r2SCAN+rVV10 gives P4/nmm SrHCl(001) on I4/mmm Ca4Sb2O(001) an ideal work of separation (W_sep) of 0.337 J/m^2, a shortest nearest-neighbor distance across the interface of 2.91 angstrom and an interfacial dipole shift of -0.475 eV.